DFT-PBE run on trigonal HgTiN2 (space group No. 156), Si dopant on a N site (4-fold site), sublattice concentration 1/18 finished: net magnetic moment of the simulation cell (spin only) = 0.999 μ_B, maximum site-projected spin moment = 0.106 μ_B